{"formula": "Y2Sc4AlIn3N10", "sg": "C2", "xc": "r²SCAN", "density [g/cm³]": 5.928, "mean distance to the nearest neighbour [Å]": 2.220, "lattice constant a [Å]": 5.610, "lattice constant b [Å]": 16.36, "lattice constant c [Å]": 5.606, "β of the conventional cell [°]": 108.9}